Calculations on the aqueous cleavage of the Ge-Ge bond of GeH2(OH)-GeH3 (a cluster model of germanium) by HF2⁻ (3 further explicit waters, etchant at 1 mol/L, direct path with no adduct) with LC-ωPBE-D3(BJ)/SMD//B3LYP-D4 (remark: this method missed its lab check; the vibrations don't confirm a saddle; ωB97M-V's barriers for Ge and SiGe are far above those from measured etch rates) yield an effective activation Gibbs energy at 25 °C (maximum rise above the lowest preceding minimum, reactants included) of 145.3 kJ/mol and a log₁₀(k_TST/s⁻¹) per bond (25 °C, [etchant] = 1 M) of -12.7.

Calculations on the band of the rock of CH3 bonded to Si (the 3rd highest in wavenumber of 3 such; one mode per cell) at the reacting site after the step O-H* + SiMe3Cl → O-SiMe3* + HCl on OH-terminated α-Al2O3(0001) with 15.3 bridging OH nm⁻² (in-plane cell area of 1.4 nm²) with PBEsol (remark: not checked against measurements; the product may have lower forms) yield an infrared intensity per cell for polarization perpendicular to the surface of 0.2 km/mol.

Calculations on the reaction O-H* + MoO2Cl2 → O-MoOCl2(OH)* on amorphous HfO2 with 6.7 OH per nm² (1.19 nm² cell) with optB88-vdW//r2SCAN+rVV10 (remark: r2SCAN+rVV10 missed its lab check on barriers; a higher saddle may lie on the way; one patch of a glass that a learned potential made) yield an activation barrier from the adsorbed state of 0.41 eV and a TS energy relative to separated reactants of -1.28 eV.

Calculations on a Zn atom (bonded to 5 O at 2.01 to 2.20 Å) in non-crystalline In-Zn oxide of metal composition In:Zn = 1:3 (quenched structure 3, no defects) with r2SCAN (remark: such values missed their lab check; a learned potential made the glass) yield a nuclear quadrupole coupling constant C_Q of ⁶⁷Zn of 12.4 MHz and an electric-field-gradient (EFG) asymmetry η of 0.62.

With PBEsol on r2SCAN+rVV10 geometries, we obtain for a substrate-free Hf0.5Zr0.5O2 film 8 cation layers thick, cut parallel to the (110) plane of the monoclinic P21/c crystal (Hf and Zr alternating from plane to plane, clean and uncapped) (remark: not checked against measurements) an E_surf (mean of both faces) of 1.45 J m⁻², an energy above the bulk monoclinic (P21/c) polymorph of 432.4 meV per cation, a bulk energy of the parent phase with respect to monoclinic P21/c bulk of 0.1 meV per cation and a vacuum-level difference ΔE_vac between the two sides (absolute value) of 0.04 eV.

With r2SCAN+rVV10, we obtain for a C atom (bonded to 3 H and C; one of 8 alike) of intact adsorbed Hf(OiPr)4 on NH2/NH-terminated β-Si3N4(0001) with 6.0 NH2 nm⁻² and 6.0 NH nm⁻² (0.67 nm⁻² coverage) a C-H bond distance of 1.09 Å, an internuclear distance of the carbon-carbon bond of 1.52 Å and a height above the topmost non-hydrogen atom of the adsorbate-free surface of 6.0 Å.

Calculations on the etch step (*Ge)(*GeH)(*Si)SiF + HF(g) → (*GeH)(*Si)SiF2 + *GeH (HF breaking the Si-Ge back bond) on Si0.5Ge0.5(100)-(2×1):H (one H per dimer atom) (reactant geometry at Si: r(Si–F) = 1.61, r(Si–Si) = 2.36, r(Si–Ge) = 2.39 and 2.46 Å, scissile bond 2.39 Å, A_cell = 1.22 nm²) with transition-state theory on rev-vdW-DF2//r2SCAN+rVV10 (remark: r2SCAN+rVV10 missed its lab check on barriers; one random arrangement of the alloy) yield a log10(r/s⁻¹) for barrier crossing per vacant site from the gas at 1 Torr and 25 °C of -13.4, a log10(r/s⁻¹) for barrier crossing per vacant site from the gas at 1 Torr and 250 °C of -6.4, a log10(r/s⁻¹) for barrier crossing per vacant site from the gas at 1 Torr and 600 °C of -2.6, a common logarithm of the rate coefficient in s⁻¹ for crossing the barrier from the adsorbed state at 25 °C of -9.4, a common logarithm of the rate coefficient in s⁻¹ for crossing the barrier from the adsorbed state at 250 °C of -0.1 and a common logarithm of the rate coefficient in s⁻¹ for crossing the barrier from the adsorbed state at 600 °C of 4.8.

Calculations on the gas-phase dissociative ionization e⁻ + Si(SiH3)Cl3 → SiCl3⁺ + SiH3 + 2 e⁻ with B2GP-PLYP-D3(BJ)//ωB97X-D3(BJ) (remark: not checked against measurements) yield an E_th (thermochemical, 0 K) of 11.12 eV.